First-principles data

According to r²SCAN ΔSCF on r²SCAN+rVV10 geometries, a surface Cu atom (bonded to H and 9 Cu; level with the adsorbate-free surface's top heavy atom; one of 3 alike) beside reacted HI (split into I (on Cu) and H (on Cu)) on Cu(111) (clean surface) (coverage 1.14 per nm²) (remark: its lab check passed, but had no case like this; other products may be lower) has a Cu 2p3/2 core-level binding energy relative to E_F (calibrated against one experimental peak) of 932.69 eV, a Cu 2p3/2 CLS relative to the substrate component of -0.11 eV, an initial-state part of BE(Cu 2p3/2) − BE(substrate Cu 2p3/2) of -0.14 eV and a final-state contribution to the Cu 2p3/2 core-level shift relative to the substrate peak of 0.03 eV.